{"compound": "β-Si3N4(0001) with 6.0 NH2 and 6.0 NH per nm²", "system": "reaction CoCp(CO)2 → Co(C5H5)(CO)* + CO (neutral ligand's displacement), 1.50 nm² cell", "method": "r²SCAN+rVV10", "remark": "its electronic state is in doubt", "zero-point correction to the activation barrier (from the adsorbed state) [eV]": -0.05, "zero-point correction to the transition-state energy (relative to the separated reactants) [eV]": -0.03}
{"compound": "Ge(111), with one H on each top Ge atom", "system": "etch step (*Ge)GeI3 → *GeI + GeI2(g) (GeI2 leaving; once the site has reacted with 2 HI), 1.25 nm² cell", "method": "r²SCAN+rVV10", "remark": "the saddle may be that of another motion", "zero-point correction to the activation barrier [eV]": -0.02}
{"compound": "H-terminated Si(111) (one H per surface Si atom)", "system": "etch step (*Si)3Si(CH3) + HCl(g) → (*Si)2SiCl(CH3) + *SiH (HCl breaking the Si-Si back bond), 1.15 nm² surface cell", "method": "r²SCAN+rVV10", "zero-point correction to the activation barrier (from the adsorbed state) [eV]": -0.04, "zero-point correction to the transition-state energy (relative to the separated reactants) [eV]": -0.02, "zero-point correction to the adsorption energy before reaction [eV]": 0.02, "zero-point correction to the reaction energy (from the separated reactants to the product) [eV]": 0.08}
{"compound": "amorphous SiO2 with 1.4 free OH per nm²", "system": "ligand transfer O* + BF3 → O-BF2* + F*, which hands F to a top Si atom (originally bonded to 4 O), 1.45 nm² cell", "method": "r²SCAN+rVV10", "remark": "one patch of a glass that a learned potential made; the site is in a strained three-membered ring; the surface is metastable, as it has a lower form", "zero-point correction to the activation barrier (from the adsorbed state) [eV]": 0.00, "zero-point correction to the transition-state energy (relative to the separated reactants) [eV]": 0.02, "zero-point correction to the adsorption energy before reaction [eV]": 0.02, "zero-point correction to the reaction energy (from the separated reactants to the product) [eV]": 0.05}
{"compound": "amorphous Al2O3 with no adsorbates or capping groups", "system": "etch step COF2(g) → COF (on 1 Al and 1 O) + F (on 1 Al), with the surface's O-Al parted (COF2 breaking its C-F bond), 1.11 nm² surface cell", "method": "r²SCAN+rVV10", "remark": "one patch of a glass that a learned potential made; the path starts from an adduct; the saddle covers only a later part of the step", "zero-point correction to the activation barrier (from the adsorbed state) [eV]": -0.02}
{"compound": "bare monoclinic ZrO2(-111)", "system": "reaction SiCl3* → SiCl2* + Cl* (further dissociation; following Si2Cl6 → SiCl3* + SiCl3*; the grafted Si is bonded to one O of the surface; SiCl3 = trichlorosilyl), 1.33 nm² cell", "method": "r²SCAN+rVV10", "remark": "the saddle covers only part of the step", "zero-point correction to the activation barrier [eV]": -0.01}